Formula  Space group  System  Method  Remark  Result
perovskite InCrO3  -  (001) facet, film 10.3 angstroms in thickness  HSE06 hybrid DFT  not the ground state  magnetic moment 0.60 μB per atom
trigonal NiCuSn2  P-3m1, #164  -  OFR2  doubtful: it includes the strain energy of another functional's geometry  ΔHf -0.16 eV atom⁻¹
tetragonal Ta3Mo  P4/nmm, #129  (101) facet, film 9.4 angstroms in thickness  DFT (PBEsol)  -  work function φ 3.84 eV
monoclinic Pt4CuGa  C2/m, #12  -  PET-MAD-S 1.6 (machine-learned potential)  -  atomic volume 14.4 Å3/atom
BaAg3In  -  (100)-oriented slab, ~8 Å thick, outermost Ag replaced by Cu  DFT (PBEsol)  -  theoretical E_gap 0.00 eV
orthorhombic InGaSe2  Pmma, #51  -  r²SCAN+D4  doubtful: it includes the strain energy of another functional's geometry  ΔHf -0.65 eV atom⁻¹
orthorhombic V5Cr  Cmmm, #65  neutral vanadium monovacancy (site 1 of 3), 24-atom supercell  r2SCAN meta-GGA  -  density of states within about 0.4 eV of the Fermi energy 1.369 states/eV per atom
monoclinic Pd3Te3Se  Cm, #8  -  DFT (PBEsol)  -  ΔHf -0.35 eV atom⁻¹
trigonal SrOs2O6  P-31m, #162  -  r²SCAN+D3(BJ)  -  ΔHf -1.60 eV atom⁻¹
tetragonal ZrAu  P4/nmm, #129  Au-site Ag, 1/16 substitution  DFT (PBEsol)  -  density of states within about 0.4 eV of the Fermi energy 0.542 states/eV per atom
SrRuAlO6  P312  -  r2SCAN meta-GGA  -  atomic volume 13.0 Å3/atom
Mg14InGa  P4/mmm  Al substituting for Ga, 1 in 4  DFT (PBEsol)  -  ΔE_sub 0.33 eV